Computed values

When an ultrathin sheet of Cl2Lu2Pb in R-3m (1 ML) is calculated with r2SCAN+rVV10 (remark: doubtful: the gap is so narrow that the bands may be crossed or inverted), the theoretical smallest direct gap is 0.849 eV.

We ran hybrid DFT (HSE06) on L12 Co3Nb and found that its theoretical Eg is 0.0 eV.

We ran rVV10 on a substitutional zirconium impurity at the titanium site (next to 8 Ti and 4 Zn) in AuTi4Zn in P4/mmm (1/16 substitution) (remark: doubtful: it includes the strain energy of another functional's geometry) and found that its substitutional energy is 0.1 eV.

We ran rSCAN on a neutral copper-on-lanthanum antisite in Cu2InLaO4 in P-3m1 (32-atom supercell) and found that its theoretical maximum bandgap in the neighbourhood of the Fermi energy is 0.537 eV and its theoretical HOMO-LUMO gap is 0.537 eV.

We ran HSE06+D3(BJ) on a substitutional bismuth impurity at the titanium site in O6Se2Ti in R3 (1/4 substitution) and found that its theoretical maximum bandgap in the neighbourhood of the Fermi energy is 2.557 eV, its theoretical HOMO-LUMO gap is 0.575 eV, its net μ_spin per cell is 1 Bohr magnetons and its largest on-site spin moment is 0.131 Bohr magnetons.

When the (010) surface of Cu2GeTe3 in Imm2 (18.8 Å film) is calculated with GAM (remark: doubtful: it includes the strain energy of another functional's geometry), the surface formation energy is 0.2 J m⁻².

We ran OFR2 on PtS6SnTi in Cm (remark: doubtful) and found that its electron band mass is 1.53 m0.

When As2SeSiY4 in I-4m2 is calculated with HSEsol, the electronic DOS in a window of about ±0.4 eV centered on the Fermi energy is 0.127 states/eV per atom.

We ran hybrid DFT (HSE06) on a neutral sulfur vacancy (site 4 of 4) in CdHgSSe in Cm (32-atom supercell) and found that its average nearest-neighbor outward relaxation at the defect site is -0.127 Å and its maximum host-atom displacement is 0.815 Å.

When BNbO4 in F-43m is calculated with DFT (LDA) (remark: doubtful: it includes the strain energy of another functional's geometry), the ΔEf is -2.7 eV atom⁻¹.

When a neutral titanium vacancy (site 2 of 3) in C6Ti5Zr in P-3m1 (48-atom supercell) is calculated with hybrid DFT (HSE06) (remark: doubtful: the cell's symmetry or starting geometry may have kept it from a lower structure), the electronic DOS in a window of about ±0.4 eV centered on the Fermi energy is 0.182 states/eV per atom.

We ran DFT-PBEsol on the Cu2MoPt3 (101) surface in P4/mmm (8.0 Å thick film) and found that its surface formation energy is 2.4 J m⁻².

We ran hybrid DFT (HSE06) on AsNaO5Te in P-1 and found that its strong-absorption edge at α = 10 × 10⁴ cm⁻¹ is 4.875 eV, its 589 nm reflectivity is 8.329 %, its refractive index at 589 nm is 1.811, its optical constant k at λ = 589 nm is 0.000, its refractive index at 193 nm is 2.083 and its optical constant k at λ = 193 nm is 0.560.

When Ba3S4SrTe4Zr2 in Amm2 is calculated with DFT (r2SCAN), the ΔEf is -2.0 eV atom⁻¹.

We ran r2SCAN+rVV10 on the (110) surface of YTi2Co3 in P4/mmm (6.3 Å film) and found that its surface formation energy is 2.0 J m⁻².

We ran DFT-PBEsol on the AgPtScZn (110) surface in F-43m (9.0 Å thick film) (remark: doubtful) and found that its electronic DOS in a window of about ±0.2 eV centered on the Fermi energy is 0.480 states/eV per atom.

When a neutral platinum-on-magnesium antisite in AlMg2Pt4Si3 in P-4m2 (vs. pure elements, 40 atoms/cell) is calculated with MACE-MPA-0 (machine-learned potential), the ΔEf is 0.6 eV.

We ran MACE-MPA-0 (machine-learned potential) on a neutral scandium-on-palladium antisite (site 3 of 5) in Pd14ScV in P4/mmm (vs. pure elements, 32 atoms/cell) and found that its ΔEf is -3.1 eV.

We ran DFT-PBEsol on Zr substituting for V in Sc2VRh5B2 in P4/mbm (1 in 4) and found that its electronic DOS in a window of about ±0.4 eV centered on the Fermi energy is 0.529 states/eV per atom, its DOS spin polarization near EF is 19.36 %, its net μ_spin per cell is 1.742 Bohr magnetons and its largest on-site spin moment is 0.756 Bohr magnetons.

We ran DFT (r2SCAN) on the Mo3Si3Ti2 (010) surface in Ibam (9.7 Å thick film) and found that its surface formation energy is 2.6 J m⁻².

When a neutral lanthanum-on-indium antisite (site 1 of 2) in Br6CsIn2La in R3 (40-atom supercell) is calculated with DFT-PBEsol, the average nearest-neighbor outward relaxation at the defect site is -0.234 Å and the maximum host-atom displacement is 0.444 Å.

When a neutral potassium vacancy in CsK2O2Rh in I4/mmm (30-atom supercell) is calculated with hybrid DFT (HSE06), the theoretical maximum bandgap in the neighbourhood of the Fermi energy is 2.538 eV, the theoretical HOMO-LUMO gap is 0.000 eV, the net μ_spin per cell is 11 Bohr magnetons and the largest on-site spin moment is 1.256 Bohr magnetons.

When the Ca2RhZn3 (10-10) surface in P63/mmc (13.8 Å thick film) is calculated with DFT-PBEsol, the surface formation energy is 0.8 J m⁻².

When a substitutional tin impurity at the gallium site (12-fold site) in Ga7Pt2Sc in Fmmm (1/21 substitution) is calculated with DFT-PBEsol, the substitutional energy is 0.4 eV.

We ran DFT (r2SCAN) on the Ga2Pd2PtRh (110) surface in Pmc21 (7.2 Å thick film) and found that its vacuum work function is 4.7 eV.

When AlP3 in R-3m is calculated with v2-sregTM, the electronic DOS in a window of about ±0.2 eV centered on the Fermi energy is 0.048 states/eV per atom.

We ran AM05 on the ordered W0.5Mo0.5 (010) surface in Amm2 (6.7 Å thick film) and found that its vacuum work function is 4.5 eV.

When AuNiTi2 in P4mm is calculated with SevenNet-0 (machine-learned potential), the B0 is 143 GPa.

We ran DD-PBE0 on a neutral tellurium-on-selenium antisite in AgLaSeTe in P21/c (32-atom supercell) and found that its theoretical maximum bandgap in the neighbourhood of the Fermi energy is 1.112 eV and its theoretical HOMO-LUMO gap is 1.112 eV.

We ran DFT (r2SCAN) on the (110) surface of Hf5Ru4Co in P4/mmm (4.5 Å film) and found that its surface formation energy is 2.2 J m⁻².

When a substitutional tellurium impurity at the arsenic site in As2B3InP2 in Amm2 (1/18 substitution) is calculated with hybrid DFT (HSE06), the electronic DOS in a window of about ±0.4 eV centered on the Fermi energy is 0.109 states/eV per atom.

We ran SevenNet-l3i5 (machine-learned potential) on a neutral nickel vacancy (site 1 of 2) in B3CoFeNi in Cm (vs. pure elements, 36 atoms/cell) and found that its ΔEf is 1.0 eV.